First-principles data

| Formula | Symmetry | Case | Theory | Remark | Result |
|---|---|---|---|---|---|
| rhombohedral AgCuF<sub>6</sub> | R-3, #148 | Zn<sub>Cu</sub> defect, 1 in 4 | r²SCAN | - | unit cell dimension a 5.042 Å; unit-cell edge length c 13.71 Å; ⟨d⟩ from the doped site to its 6 NNs 1.960 Å; volume change per atom 0.736 % |
| ZnBi2F8 | C2/m | (010) surface, 11.0 Å film | r²SCAN+D3(BJ) | - | valence band maximum below the vacuum level 7.8 eV |
| Rh<sub>2</sub>SrZn | - | (11-20)-oriented film, about 11 Å thick (on the ordered crystal's own axes), with Ru for the outermost Rh | HISS | - | calculated band gap E<sub>g</sub> 0.0 eV |
| Ir8Cu | I4/mmm | (110) surface, 11.4 Å film | BLYP | - | work function Φ 5.3 eV |
| Sc2Se | P63/mmc | Cl substituting for Se, 1 in 8 | HSE | - | substitution energy 0.4 eV |
| cubic InPtTi<sub>6</sub> | Pm-3, #200 | neutral O<sub>i</sub> defect, 32-atom cell, from the pure elements | HSE | doubtful: it includes the strain energy of another functional's geometry | defect formation enthalpy ΔH<sub>f</sub> -4.1 eV |
| trigonal Pb<sub>2</sub>S<sub>3</sub>Se<sub>3</sub>Sn<sub>4</sub>(10-10) | P-3m1, #164 | 7.2 Å film | r²SCAN | - | valence band maximum below the vacuum level 4.9 eV |
| RbBrF | I4/mmm | - | GGA-PBEsol | - | volume 26 Å^3/atom |